Formula, Symmetry, System, Theory, Remark, Result
Mo3NbSSe7, P3m1, -, rVV10, -, density of states N(E) averaged over approximately E_F ± 0.4 eV 0.218 states/eV per atom
C6Mo3TaW2, P3m1, +1.5% biaxial strain in the (0001) plane, GGA-PBE, -, density of states N(E) averaged over approximately E_F ± 0.4 eV 0.303 states/eV per atom; strain energy per atom 11.14 meV atom⁻¹; avg. in-plane stress (+ = tension) 10.82 GPa
NbTi3O8, C2/m, -2% biaxial strain in the (001) plane, GFN1-xTB (tight binding), -, density of states N(E) averaged over approximately E_F ± 0.4 eV 0.387 states/eV per atom; strain energy per atom 5.313 meV atom⁻¹; avg. in-plane stress (+ = tension) -4.710 GPa
MgRh6P4, P-6m2, +2% biaxial strain in the (0001) plane, SCAN, -, density of states N(E) averaged over approximately E_F ± 0.4 eV 0.432 states/eV per atom
AgCoNi, P3m1, -, vdW-DF-cx, doubtful, density of states N(E) averaged over approximately E_F ± 0.4 eV 1.127 states/eV per atom; largest atomic spin magnetic moment 1.704 Bohr magnetons
AsNi6P3Sc, P-6m2, "+2.4% uniaxial strain along [0001], other dimensions held", rev-vdW-DF2, -, "density of states N(E) averaged over approximately E_F ± 0.4 eV 0.565 states/eV per atom; strain energy per atom 5.313 meV atom⁻¹; uniaxial stress (+ tensile, − compressive) 5.762 GPa"
As3B2Sc, P-3m1, on the lattice of AlB2As3, LDA, -, density of states N(E) averaged over approximately E_F ± 0.4 eV 0.537 states/eV per atom
S3SeV2, P-6m2, -, PBE+D3(BJ), -, density of states N(E) averaged over approximately E_F ± 0.4 eV 0.504 states/eV per atom; DOS spin polarization near E_F -13.63 %; largest atomic spin magnetic moment 0.752 Bohr magnetons